DFT results

| formula | space group | case | theory | remark | result | experimental value |
|---|---|---|---|---|---|---|
| Cs2VI3F | Immm | - | DFT-HSE06 | without LO-TO splitting | highest-frequency Γ mode without LO–TO splitting 235 1/cm | - |
| V$_2$LuLaO$_8$ | I-4m2, #119 | - | r²SCAN+D3(BJ)-ATM | - | lowest Γ-point phonon frequency excluding acoustic modes (imaginary reported as negative) 70.18 1/cm; average high-frequency dielectric constant 4.050; polarization-averaged long-wavelength refractive index 2.012; birefringence (n$_e$ − n$_o$) 0.188 | - |
| Hg$_5$CdS$_4$Te$_2$ | P3m1, #156 | +3% strain along [11-20], no Poisson relaxation | DFT-PBEsol | - | lowest Γ-point phonon frequency excluding acoustic modes (imaginary reported as negative) 16.13 1/cm | - |
| Ti3C2Ge | P63/mmc | -1.6% biaxial strain in the (0001) plane | r²SCAN+SOC | - | DOS near E$_F$ (about ±0.4 eV) 0.307 states/eV per atom; elastic strain energy 8.601 meV/atom; ⟨σ$_∥$⟩ (tension positive) -7.104 GPa | - |
| Mo2TiSe6 | C2/m | - | rVV10 | - | polycrystalline shear modulus in the Voigt-Reuss-Hill approximation 22.81 GPa; Hill-averaged Young's modulus 58.04 GPa; Voigt-Reuss-Hill Poisson ratio ν$_{VRH}$ 0.272 | - |
| Al$_3$NiCoRu | P4mm, #99 | -1% equibiaxial strain in (110) | HSE03 | - | average volume per atom 11.9 Å³/atom | - |
| PbSnAlLiO$_6$ | R3, #146 | - | DFT-r2SCAN | - | average high-frequency dielectric constant 4.549; polarization-averaged long-wavelength refractive index 2.133 | - |
| ordered Hf$_{0.5}$Ti$_{0.5}$Sn | P4/mmm, #123 | - | DFT (LDA) | - | DOS near E$_F$ (about ±0.2 eV) 0.589 states/eV per atom; mean carrier speed at the Fermi energy 4.449 10⁵ m/s | - |
| Cd$_3$Se$_2$Te | P3m1, #156 | +1.5% equibiaxial strain in (0001) | SevenNet-0 (machine-learned potential) | without LO-TO splitting | highest-frequency Γ mode without LO–TO splitting 169 1/cm | - |
| beta-BeO | - | +1.2% equibiaxial strain in (100) | HSE06+BSE | - | binding energy of the lowest zero-momentum exciton 0.706 eV; spectral position of the lowest-energy bright exciton 8.233 eV; 589 nm refractive index with excitonic contributions included 1.759 | unstrained BeO (hexagonal, P63mc): refractive index 1.719 (293 K); unstrained BeO (wurtzite, P63mc): exciton binding energy 175 meV |
| Ga$_2$Al$_2$P$_3$Bi | P3m1, #156 | - | DFT-PBEsol | - | C$_{33}$ 129.5 GPa; C$_{44}$ 25.66 GPa; Voigt-Reuss-Hill Poisson ratio ν$_{VRH}$ 0.325; speed of sound (longitudinal, polycrystalline) 4.840 km/s; v$_t$ (polycrystal) 2.465 km/s; Debye temperature from elastic wave velocities 290.5 K | - |
| Co2B | I4/mcm | +0.8% biaxial strain in the (001) plane | DFT (LDA) | - | magnetization M 0.56 μ_B/atom | unstrained Co2B (I4/mcm): saturation moment per atom 0.507 μB (printed per 3d atom) |
| SnPbGe2Si8 | P1 | -1.2% biaxial strain in the (010) plane | PET-OMat-S (machine-learned potential) | - | lowest Γ-point phonon frequency excluding acoustic modes (imaginary reported as negative) 52.67 1/cm | - |
| AlGa$_2$BAs$_4$ | R3m, #160 | - | DFT-PBEsol | - | bulk elastic modulus 79 GPa | - |
| RhCsTe$_2$ | R-3m, #166 | - | TM | - | calculated minimum direct energy gap 0.678 eV | - |
| NbRb$_2$CsSe$_3$Te | Cm, #8 | - | DFT-HSE06 | - | lattice constant a 9.128 Å; cell length b 10.86 Å; lattice parameter c 7.810 Å; calculated density 3.872 g/cm3; ⟨d$_{NN}$⟩ 2.831 Å; β (conventional cell) 122.5 degrees | - |